Simulation summary

compound & symmetry & case & functional & remark & result \\
\hline
diamond cubic silicon & Fd-3m & interstitial technetium atom ($\mathrm{Tc_{i}}$), charge 0, spin 1/2, about D2d symmetry, nucleus: Si with 4 Si at 2.36 Å, 6.08 Å from the atom with the most spin, mean of 8 alike & r²SCAN on HSE06 geometries & sensitive to the k-mesh & net spin within the atom's Voronoi cell 0.005 electrons \\
4H-silicon carbide & - & complex formed by a vacant carbon site and nitrogen incorporated on the carbon sublattice ($\mathrm{Va_{C}}$–$\mathrm{N_{C}}$), 4H polytype, charge 0, spin 1/2, on the hexagonal site of C and the quasi-cubic site of C, about Cs symmetry, nucleus: C with 4 Si at 1.87 to 1.89 Å, 1.88 Å from the atom with the most spin, mean of 2 alike & r²SCAN on HSE06 geometries & - & net spin within the atom's Voronoi cell 0.017 electrons \\
α-quartz SiO2 & P3221 & C on O's site next to interstitial Cu, charge +1, spin 1, about C1 symmetry, nucleus: Si with 3 O at 1.61 to 1.62 Å and 1 C at 1.79 Å, 1.79 Å from the atom with the most spin & HSE06 hybrid DFT & the ground state is unsure & net spin within the atom's Voronoi cell 0.032 electrons; integrated s spin density inside the atomic PAW sphere -0.005 electrons; PAW-sphere p spin population of the atom -0.002 electrons; N$_{d}$↑ − N$_{d}$↓ in the atom's PAW sphere 0.013 electrons \\
β-silicon nitride & - & complex formed by an interstitial oxygen atom and oxygen incorporated on the nitrogen sublattice ($\mathrm{O_{i}}$–$\mathrm{O_{N}}$), charge 0, spin 1/2, on the N site with 3 Si at a mean 1.73 Å, about Cs symmetry, nucleus: Si with 1 O at 1.64 Å and 3 N at 1.71 to 1.73 Å, part of the defect, 1.64 Å from the atom with the most spin & DD-PBE0 on HSE06 geometries & - & net spin within the atom's Voronoi cell -0.010 electrons \\
baddeleyite-type hafnium oxide & - & copper incorporated on the hafnium sublattice ($\mathrm{Cu_{Hf}}$), charge 0, spin 1/2, about C1 symmetry, nucleus: Hf with 7 O at 2.06 to 2.16 Å, 2.06 Å from the atom with the most spin & DD-PBE0 on HSE06 geometries & a lower, rearranged state exists & net spin within the atom's Voronoi cell -0.017 electrons \\